Calculated properties

crystal & symmetry & system & functional & remark & result \\
\hline
wurtzite GaN & P63mc & Cd on Ga's site next to Mn on Ga's site, charge -1, spin 2, about Cs symmetry, nucleus: N with 1 Mn at 1.87 Å, 2 Ga at 1.90 Å and 1 Cd at 2.22 Å, 1.87 Å from the atom with the most spin & DD-PBE0 on HSE06 geometries & - & isotropic hyperfine parameter A_iso of ¹⁴N -1.05 MHz; nitrogen-14 anisotropic hyperfine parameter (A∥ − a)/2 -1.79 MHz; Voronoi atomic spin population ρ -0.034 electrons \\
wurtzite AlN & P63mc, No. 186 & substitutional Re on the Al site (Re_{Al}), charge +3, spin 1/2, about Cs symmetry, nucleus: N with 1 Re at 1.89 Å and 3 Al at 2.01 to 2.02 Å, 1.89 Å from the atom with the most spin & r2SCAN on HSE06 geometries & in a test radical the isotropic part was over 25% off the all-electron value & isotropic hyperfine parameter A_iso of ¹⁴N 2.15 MHz; nitrogen-14 anisotropic hyperfine parameter (A∥ − a)/2 4.63 MHz \\
BN & F-43m, No. 216 & Be–C defect pair (Be_{B}–C_{N}), charge -1, spin 1/2, about C3v symmetry, nucleus: N with 3 B at 1.53 Å and 1 Be at 1.63 Å, 2.76 Å from the atom with the most spin, mean of 3 alike & PBEsol on HSE06 geometries & - & isotropic hyperfine parameter A_iso of ¹⁴N 2.82 MHz; nitrogen-14 anisotropic hyperfine parameter (A∥ − a)/2 1.72 MHz; quadrupolar coupling constant CQ for nitrogen-14 -1.90 MHz; Voronoi atomic spin population ρ 0.026 electrons \\
bixbyite In2O3 & - & N–vacancy defect pair (N_{O}–V_{In}), charge +1, spin 1/2, on the In site with 6 O at a mean 2.19 Å, about C1 symmetry, nucleus: N with 2 O at 1.36 to 1.37 Å, part of the defect and with the most spin & HSE06 & this charge is never the stable one & isotropic hyperfine parameter A_iso of ¹⁴N 46.9 MHz; nitrogen-14 anisotropic hyperfine parameter (A∥ − a)/2 43.2 MHz; quadrupolar coupling constant CQ for nitrogen-14 5.12 MHz; nuclear quadrupole coupling asymmetry η 0.42; Voronoi atomic spin population ρ 0.711 electrons; local s-channel spin population (PAW-sphere projection) 0.025 electrons \\
beta-Si3N4 & P63/m, No. 176 & substitutional Ag on the Si site (Ag_{Si}), charge 0, spin 3/2, about Cs symmetry, nucleus: N with 2 Si at 1.71 Å and 1 Ag at 2.05 Å, 3.07 Å from the atom with the most spin & PBEsol on HSE06 geometries & - & isotropic hyperfine parameter A_iso of ¹⁴N 12.1 MHz; nitrogen-14 anisotropic hyperfine parameter (A∥ − a)/2 4.74 MHz; quadrupolar coupling constant CQ for nitrogen-14 1.89 MHz; Voronoi atomic spin population ρ 0.429 electrons \\
MgO & Fm-3m & Ga on Mg's site next to N on O's site, charge -1, spin 1/2, about C4v symmetry, nucleus: N with 1 Ga at 1.90 Å and 5 Mg at 2.08 to 2.10 Å, part of the defect, 1.9 Å from the atom with the most spin & PBEsol on HSE06 geometries & this charge is never the stable one & isotropic hyperfine parameter A_iso of ¹⁴N 27.2 MHz; nitrogen-14 anisotropic hyperfine parameter (A∥ − a)/2 3.05 MHz; quadrupolar coupling constant CQ for nitrogen-14 1.59 MHz; Voronoi atomic spin population ρ 0.062 electrons \\
cubic Y2O3 & Ia-3 & N on O's site next to N on O's site, charge -1, spin 1/2, about C2 symmetry, nucleus: N with 4 Y at 2.25 to 2.35 Å, part of the defect and with the most spin, mean of 2 alike & r2SCAN on HSE06 geometries & this charge is never the stable one; in a test radical the isotropic part was over 25% off the all-electron value & isotropic hyperfine parameter A_iso of ¹⁴N 29.1 MHz; nitrogen-14 anisotropic hyperfine parameter (A∥ − a)/2 21.4 MHz \\
monoclinic HfO2 & - & Mg–N defect pair (Mg_{Hf}–N_{O}), charge 0, spin 1/2, on the O site with 3 Hf at a mean 2.08 Å, about C1 symmetry, nucleus: N with 1 O at 1.37 Å, 2 Hf at 2.21 to 2.24 Å and 1 Mg at 2.37 Å, part of the defect and with the most spin & HSE06 & - & isotropic hyperfine parameter A_iso of ¹⁴N 30.4 MHz; nitrogen-14 anisotropic hyperfine parameter (A∥ − a)/2 36.8 MHz; quadrupolar coupling constant CQ for nitrogen-14 -6.67 MHz; nuclear quadrupole coupling asymmetry η 0.48; Voronoi atomic spin population ρ 0.710 electrons; local s-channel spin population (PAW-sphere projection) 0.020 electrons \\
Si2N2O & Cmc21, No. 36 & Al–B defect pair (Al_{Si}–B_{Si}), charge 0, spin 1, about C1 symmetry, nucleus: N with 1 B at 1.66 Å and 2 Si at 1.81 to 1.82 Å, 2.64 Å from the atom with the most spin & r2SCAN on HSE06 geometries & in a test radical the isotropic part was over 25% off the all-electron value & isotropic hyperfine parameter A_iso of ¹⁴N 25.1 MHz; nitrogen-14 anisotropic hyperfine parameter (A∥ − a)/2 17.4 MHz \\